crystal & symmetry & method & result \\
\hline
Au2Rb2Cs6O & C2/m, No. 12 & DFT-r2SCAN & Au-site V_zz -5.54 ×10²¹ V/m²; η_Q(Au) 0.09 \\
IrRhRuW & Pmmm, No. 47 & DFT-r2SCAN & Ir-site V_zz 3.81 ×10²¹ V/m²; η_Q(Ir) 0.34; Ir NQCC (absolute value) 75.1 MHz; highest zero-field quadrupole resonance frequency of the Ir nuclei 38.3 MHz \\
AuPt2Ir & R-3m, No. 166 & DFT-r2SCAN & Ir-site V_zz 1.65 ×10²¹ V/m²; η_Q(Ir) 0.00; Ir NQCC (absolute value) 32.6 MHz; highest zero-field quadrupole resonance frequency of the Ir nuclei 16.3 MHz; Pt-site V_zz -1.12 ×10²¹ V/m²; η_Q(Pt) 0.00 \\
InAu2Mg2 & P4/mbm, No. 127 & DFT-r2SCAN & Au-site V_zz -10.2 ×10²¹ V/m²; η_Q(Au) 0.82 \\
WPt6In & P4/mmm & DFT-r2SCAN & W-site V_zz -1.24 ×10²¹ V/m² \\
Sr2RuAuN & P4/mmm & DFT-r2SCAN & Au-site V_zz 5.89 ×10²¹ V/m²; η_Q(Au) 0.00; Au NQCC (absolute value) 77.9 MHz; highest zero-field quadrupole resonance frequency of the Au nuclei 39.0 MHz \\
Pt2Li3Ge2 & R-3m, No. 166 & DFT-r2SCAN & Pt-site V_zz 5.81 ×10²¹ V/m²; η_Q(Pt) 0.00 \\
GaIrSr3 & Pmmn, No. 59 & DFT-r2SCAN & Ir-site V_zz 10.5 ×10²¹ V/m²; η_Q(Ir) 0.71; Ir NQCC (absolute value) 207 MHz; highest zero-field quadrupole resonance frequency of the Ir nuclei 112 MHz \\